crystal, space group, case, functional, remark, result
hydrolytic cleavage of the silicon–oxygen bond of the SiO₂ model compound Si(OH)F₂-OSi(OH)₃ by H₃O⁺ in aqueous acid, -, "3 further explicit waters, etchant at 1 mol/L, associative path", ωB97M-V/SMD//B3LYP-D4, "this method missed its lab check; in ωB97M-V/SMD it lies below a neighboring minimum, so is no barrier from that side; probably too high, as the hydronium must stay beside the bond", "relative Gibbs energy of the third transition state (hydrogen transfer, 25 °C, separated reactants = 0) 69.9 kJ/mol"
charge-neutral 180° DW in monolayer NbOI₂-type NbOCl₂, -, "at +4% strain along the metal-oxygen chain axis with the other axis held, started between two pairs of chains, two walls per 2 cells", DFT-PBEsol, "not checked against measurements; the wall may be at a saddle, and functionals differ widely", wall line energy γ_DW (negative values indicate a preference for stripes) 0.92 meV/Å; polar displacement ratio u_max/u_0 (peak between walls over uniform layer) 1
OH-terminated amorphous Ta₂O₅ (4.7 OH nm⁻²), -, "O atom (in C7H12NOZr; bonded to H and Zr; accepting an H bond from O) of the adsorbed product of the step O-Zr(C5H5)(NMe2)2* + H2O → O-Zr(C5H5)(NMe2)(OH)* + HNMe2 (earlier: ZrCp(NMe2)3 binds at O-H and loses NMe2 as HNMe2), coverage 0.79 per nm²", HSE06 ΔSCF on r2SCAN+rVV10 geometries, "not checked against measurements; one small patch, and a learned potential made the glass; the surface is metastable, as it has a lower form; the product may have lower forms", oxygen 1s core-electron binding energy shift (ΔCEBE) from O bonded to 2 H in gaseous H₂O -3.43 eV
Mg substituting for one Ru atom 2.3 Å beneath the stepped Ru(101̄5) surface, -, -, rev-vdW-DF2, this method missed its lab check on pure metals, E_f(Mg_Ru) with respect to solid Mg and Ru 0.34 eV; segregation energy ΔE_seg referenced to a like site 3.9 Å beneath the surface (negative values favour this site) -0.14 eV
bare In0.5Ga0.5As(110), -, "etch step *Ga + *AsH2 + HCl(g) → *Ga-Cl + AsH3(g) (HCl turning AsH2 into AsH3, with its Cl going to Ga; once the site has reacted with 2 HCl), 1.46 nm² cell", r2SCAN+rVV10, "its k-points omit Γ, so the gap may be too wide; the alloy is an ordered stand-in", lowest unoccupied energy level of the slab relative to vacuum after the reaction step and removal of any gaseous product -4.34 eV
amorphous In-Zn-O with In:Zn = 1:5, -, "Zn atom (with a share of the trapped electrons; neighbours O at 2.00, 2.03 and 2.06 Å; nearest metal Zn at 2.53 Å; 1.88 Å from the defect) at an O vacancy holding one H (charge -1; as H on metal; the missing O was bonded to 4 Zn; nearest metals Zn at 1.7 Å, Zn at 1.8 Å, Zn at 1.9 Å, Zn at 2.1 Å and Zn at 3.2 Å)", LAK ΔSCF on r2SCAN geometries, "not checked against measurements; a learned potential made the glass; it may ionize in a larger cell; metals trap two of the electrons, and in HSE06 such forms are almost never as stable as charge +1; without the cell's charged background, about 0.2 eV higher per unit of positive charge", Zn 2p XPS binding energy shift vs. the mean over Zn atoms in the defect-free film -0.32 eV
the aqueous oxidation of the Ge-Si bond of GeH3-SiH3 (a cluster model of SiGe) by H2O2 with NH3, -, "3 further explicit waters, etchant at 1 mol/L, its parts already together, multistep oxidation", B3LYP-D4/C-PCM, this method missed its lab check; ωB97M-V's barriers for Ge and SiGe are far above those from measured etch rates, increase in Gibbs energy at 25 °C across the pair of points setting the barrier in ωB97M-V 82.6 kJ/mol
monoclinic ZrO2, P21/c, "Au on Zr's site, charge +2, spin 1/2, about C1 symmetry, nucleus: O with 1 Au at 2.04 Å and 3 Zr at 2.19 to 2.42 Å, 2.71 Å from the atom with the most spin", DFT-HSE06, -, ¹⁷O principal hyperfine coupling constant (smallest in magnitude) 0.13 MHz; ¹⁷O principal hyperfine coupling constant (middle by magnitude) 0.60 MHz; oxygen-17 hyperfine interaction tensor eigenvalue farthest from zero -13.0 MHz; core-polarisation term of the isotropic ¹⁷O HFCC 3.61 MHz
"bare α-quartz SiO2(0001), closed by siloxane bridges", -, "reaction H2 → H* + H* (dissociative adsorption), 1.44 nm² cell", transition-state theory on RPBE//r2SCAN+rVV10, r2SCAN+rVV10 missed its lab check on barriers; another bond may react more easily; may be largely strain, "log10 reaction rate (s⁻¹ per free site, from the gas, 1 Torr, 100 °C) -44.5; log10 reaction rate (s⁻¹ per free site, from the gas, 1 Torr, 200 °C) -34.2; log10 reaction rate (s⁻¹ per free site, from the gas, 1 Torr, 300 °C) -27.6; log10 reaction rate (s⁻¹ per free site, from the gas, 1 Torr, 400 °C) -22.9"
the reaction H2O* + O* → 2 OH* on Al/Cu-terminated θ-CuAl2(101), -, -, rev-vdW-DF2, this method missed its lab check, activation energy E_a (reference: reactants adsorbed separately) 0.13 eV
the reaction Ni(CH2CHCH2)(Cp)* → Ni(CH2CCH2)(Cp)* + H* on Si-terminated NiSi2(111) precovered with 15.6 Ni per nm², -, 1.15 nm² cell, r2SCAN+rVV10//rev-vdW-DF2, the same calculation in rev-vdW-DF2 missed its lab check on clean surfaces' barriers, forward activation barrier from the adsorbed reactant 1.14 eV; E_TS − E(gas-phase reactant) -1.68 eV
transition state of the gas-phase protolysis Ir(acac)(CO)2 + PH3 → Ir(PH2)(CO)2 + Hacac, -, "singlet path; Hacac: acetylacetone (enol), acac: acetylacetonate", ωB97X-D3(BJ), -, length of the Ir-O bond being cleaved 2.07 Å; Ir–O Mayer BO (bond being broken) 0.37; length of the H-P bond being cleaved 1.68 Å; H–P Mayer BO (bond being broken) 0.56; forming Ir–P bond length 2.37 Å; BO_Mayer(Ir–P) of the forming bond 0.78
Al₂O₃/Si(001) stack, -, "interstitial H (charge +1; 1.5 Å into the amorphous Al2O3 from the interface; nearest its centre are H at 0.0 Å, O at 1.0 Å and O at 1.8 Å) in a stack", PBEsol on HSE06 geometries, atoms' shifts narrowly missed their lab check; one small model of the interface, defect-induced initial-state Si 2p core-level shift for one atom 2.8 Å from the defect center 0.49 eV; defect-induced initial-state O 1s core-level shift for one atom 3.0 Å from the defect center 0.52 eV; defect-induced initial-state O 1s core-level shift for one atom 3.1 Å from the defect center 0.41 eV; defect-induced initial-state O 1s core-level shift for one atom 3.4 Å from the defect center 0.62 eV; defect-induced initial-state O 1s core-level shift for one atom 3.5 Å from the defect center 0.78 eV; defect-induced initial-state Si 2p core-level shift for one atom 3.5 Å from the defect center 0.23 eV
anatase titania, -, "Co replacing Ti, charge 0, spin 1/2, about C2v symmetry, nucleus: Co with 6 O at 1.77 to 1.92 Å, part of the defect and with the most spin", DD-PBE0 on HSE06 geometries, "a lower, rearranged state exists", site spin magnetisation (Voronoi-cell integration) 0.848 electrons
an O vacancy near the interface of Al2O3 on As-terminated In0.5Ga0.5As(001), -, "1.8 Å into the amorphous Al2O3 from interface 1, the upper As-terminated (001) face of In0.5Ga0.5As against Al2O3, at a site bonded to 4 Al", DFT-HSE06, one site in one model; shallow levels aren't counted, stable charge state across the In₀.₅Ga₀.₅As band gap 0.00 e
aluminium antimonide, -, "Ba replacing Al, with the pure elements as reservoirs", DFT-HSE06, not checked against measurements, formation energy with the Fermi level at midgap 1.06 eV; q minimizing the formation energy E_f(q) at E_F = E_g/2 above the VBM -1 e; formation energy at the VBM for charge state 0 1.26 eV; formation energy at the VBM for charge state -1 1.94 eV
the reaction SiFI2* → SiFI* + I* on Si/Ti-terminated Ti5Si3(0001), -, -, optB88-vdW//rev-vdW-DF2, "the same calculation in rev-vdW-DF2 missed its lab check; the program warned about an electronic state; the barrier may be far too high, as the path may not begin at the reactant's lowest pose", forward activation barrier from the adsorbed reactant 0.68 eV
"tricarbonyl(1,3-cyclohexadiene)ruthenium adsorbed on bare W(110)", -, "coverage 0.88 per nm², intact", r2SCAN+rVV10, "partly dissociated, with a bond stretched by over 18%", largest change in C–H bond distance upon adsorption 0.087 Å
amorphous In-Ga-O with In:Ga = 1:2, -, "12 O atoms (those within 4 Å of the defect) at an O vacancy (charge 0; the missing O was bonded to 2 In and 1 Ga; nearest metals In at 1.8 Å, Ga at 1.8 Å, In at 2.5 Å, Ga at 3.6 Å and Ga at 3.6 Å)", DFT-r2SCAN, not checked against measurements; a learned potential made the glass, average initial-state O 1s core-level binding energy shift relative to the same atoms in the defect-free structure 0.08 eV
Pt(111) (clean surface), -, "surface Pt atom (bonded to 9 Pt, and to C of the adsorbate; 0.1 Å above the adsorbate-free surface's top heavy atom) beside the adsorbed product of the step OMe* → H2C=O* + H* (earlier: OMe is adsorbed alone), coverage 0.94 per nm²", r2SCAN on r2SCAN+rVV10 geometries, the program warned about the relaxation's electronic state; the product may have lower forms, Bader effective charge of platinum in the ground state 0.03 e; Bader charge of Pt with the core hole (hole charge included) 0.07 e
amorphous Ga-Zn oxide (Ga:Zn = 1:1), -, "O atom (bonded to 2 Ga and 2 Zn at 1.88 to 2.11 Å), defect-free, quenched sample 4", r2SCAN with semicore states, such values missed their lab check; a learned potential made the glass, ¹⁷O quadrupole coupling constant (C_Q) 2.76 MHz
Al(111) (clean surface), -, "Cl atom (in Cl5Si2; bonded to Si; one of 4 alike) of reacted Si2Cl6 (split into Cl5Si2 (on Al) and Cl (on Al)), coverage 0.91 per nm²", PBEsol ΔSCF on r2SCAN+rVV10 geometries, "its lab check passed, but had no case like this; other products may be lower; a charge-transfer final state, so the main line may lie higher", "Cl 2p3/2 core-level binding energy (CLBE, Fermi-level reference, aligned to one measured peak) 199.87 eV"
amorphous Ga-Zn-O with Ga:Zn = 1:2, -, "Zn atom (bonded to 5 O at 1.95 to 2.27 Å), defect-free, quenched sample 3", r2SCAN with semicore states, such values missed their lab check; a learned potential made the glass, C_Q(⁶⁷Zn) 22.6 MHz
gas-phase reaction HfCl3(OiPr) → HfHCl3 + Me2CO, -, -, transition-state theory on PBE0-D3(BJ)//ωB97M-V, not checked against measurements; the saddle lies below the separated products, log10 of the high-pressure-limit rate constant in s⁻¹ at 400 °C -2.0